formula & space group & system & theory & remark & electron affinity (EA) [eV] & expt. \\
\hline
(11-20)-oriented wurtzite indium(III) nitride surface & P63mc & 7.1 Å thin film & PBE+D3(BJ) & - & 4.78 & InN (P63mc): electron affinity = 5.8 eV (approximate) \\
(11-20)-oriented ordered In0.4Ga0.2Al0.4As surface & R3m & 8.3 Å thin film & DFT-PBEsol & - & 4.07 & - \\
ZnAlGaP2I2 & - & isolated sheet & PBE+D3(BJ) & doubtful & 3.56 & - \\
(11-20)-oriented MgZn2Te3 surface & P3m1 & 4.4 Å thin film & DFT-PBEsol & - & 3.04 & - \\
(010)-oriented ordered In0.5Al0.5N surface & Cm & 6.6 Å thin film & HSE06@PBE & - & 3.94 & - \\
In2AlP2As & P3m1 & (11-20) surface, 4.2 Å film & PBEsol+D3 & - & 3.56 & - \\
(11-20)-oriented ordered In0.5Ga0.5As0.5Sb0.5 surface & R3m & 4.4 Å thin film & DFT-PBE & - & 3.77 & - \\
(11-20)-oriented delafossite AuAlO2 surface & R-3m & 8.7 Å thin film & DFT-PBE & - & 3.82 & - \\
(100)-oriented ordered GaSe0.5S0.5 surface & Pmn21 & 5.6 Å thin film & DFT-PBEsol & - & 5.11 & - \\
(110)-oriented ordered PbSe0.2Te0.8 surface & I4/mmm & 6.4 Å thin film & DFT-PBEsol & - & 3.50 & - \\
(110)-oriented cubic tricesium hexafluoroaluminate surface & Fm-3m & 6.5 Å thin film & DFT-PBEsol & - & 1.31 & - \\
(110)-oriented ordered CdS0.5Se0.5 surface & P4/mmm & 11.1 Å thin film & DFT-PBEsol & - & 5.22 & - \\
AgPS3 & C2/m & (010) surface, 6.7 Å film & RPBE & - & 3.54 & - \\
Cs2O (cesium monoxide) & R-3m & (11-20) surface, 6.4 Å thin film & DFT (r2SCAN) & - & 1.29 & Cs2O (R-3m): electron affinity = 0.6 eV \\
(001)-oriented tetragonal rutile stannic oxide surface & - & 4.8 Å thin film & DFT-PBEsol & - & 5.71 & SnO2 (P42/mnm): electron affinity = 4.9 eV \\
SiO2 (silicon dioxide) & - & slab model of the (0001) surface, about 7 Å thick, with selenium in place of the outermost oxygen & DFT (r2SCAN) & - & 3.95 & - \\
(100)-oriented InGa2N3 surface & Cmc21 & 9.9 Å thin film & HSE06@PBE & - & 4.52 & - \\
GeSi3 & R3m & (11-20) surface, 9.7 Å film, hydrogen-capped & DFT (r2SCAN) & - & 3.51 & - \\
(111)-oriented fluorite cadmium(II) fluoride surface & Fm-3m & 6.2 Å thin film & revTPSS & - & 4.69 & CdF2 (fluorite, Fm-3m): electron affinity = 4 eV (single crystal, photoemission yield) \\
Mo3S4SeTe & Cm & isolated sheet, 1L nanosheet & r2SCAN+D3(BJ) & doubtful & 3.86 & - \\
WSSe & - & Bi substituting for Se in a sheet, Bi doping level: 14.3% & hybrid DFT (HSE06) & doubtful & 4.63 & - \\
MoSSe & P-3m1 & isolated sheet, 3L & DFT (LDA) & doubtful & 4.83 & - \\
(001)-oriented scheelite strontium tungstate surface & - & 11.8 Å thin film & DFT (LDA) & - & 3.05 & - \\
(110)-oriented Ca3CdO4 surface & P4/mmm & 9.5 Å thin film & DFT (r2SCAN) & - & 1.87 & - \\